| Crystal | Space group | Functional | Remark | Result | expt. |
|---|---|---|---|---|---|
| LiCuFe2S4 | Pmn21 | r²SCAN | - | highest magnetic moment on any atom 3.40 μB; volume magnetization μ_0M 0.00 T; FM stabilisation energy against the most favourable competing order -469 meV per magnetic atom | - |
| MoSi2N4 | P-6m2 | HSE | - | calculated band gap E_g 2.26 eV | MoSi2N4 (P-6m2): band gap = 1.94 eV (film, 2D layer grown by CVD) |
| CsPaO3 | Fd-3m | PBEsol, harmonic | - | softest optical mode frequency at q = 0 in GGA-PBEsol (negative if unstable) 17 cm^-1; PBEsol maximum zone-center phonon frequency without the nonanalytic term 713 cm^-1; lowest cell-doubling zone-boundary phonon frequency from PBEsol (imaginary frequencies given as negative) 16 cm^-1; PBEsol frequency of the most unstable phonon mode (negative, or 0 if no mode is unstable) 0 cm^-1; upper edge of the PBEsol phonon spectrum 721 cm^-1; average phonon frequency (PBEsol) 241 cm^-1 | - |
| HgSeS2 | C2 | r2SCAN+rVV10 | the crystal is unstable | negative of the reaction energy for O2 uptake 3.42 eV per molecule | - |
| Re3Os6Pd | Amm2, orthorhombic | r²SCAN | - | density ρ 21.09 g/cm^3; energy relative to competing phases 63 meV per atom; E_coh 7.56 eV/atom; D(E_F) 0.58 per eV per atom | - |
| Li2CoS2 | Fdd2, orthorhombic | r²SCAN | - | highest magnetic moment on any atom 2.29 μB; volume magnetization μ_0M 0.00 T; FM stabilisation energy against the most favourable competing order -78.5 meV per magnetic atom | - |
| LiCu2O2 | Cmcm, orthorhombic | r²SCAN | - | density ρ 5.70 g/cm^3; energy relative to competing phases 8 meV per atom; E_coh 4.11 eV/atom; D(E_F) 0.11 per eV per atom | - |
| LiMg3MoO5 | P2, monoclinic | r2SCAN+U | - | highest magnetic moment on any atom 1.65 μB; volume magnetization μ_0M 0.00 T | - |
| Fe3SiO5 | C2/m, monoclinic | r2SCAN+U | the magnetic order is undecided | net magnetic moment μ 0.00 Bohr magnetons per atom | - |
| Lu3Ni2TaO9 | Cc | r2SCAN+U | - | E_form -3.02 eV/atom | - |
| Ba3RuON4 | I4/mcm | r²SCAN | - | net magnetic moment μ 0.00 Bohr magnetons per atom | - |
| Li7CuFe2O10 | C2, monoclinic | r2SCAN+U | - | volume per atom 8.2 Å³/atom | - |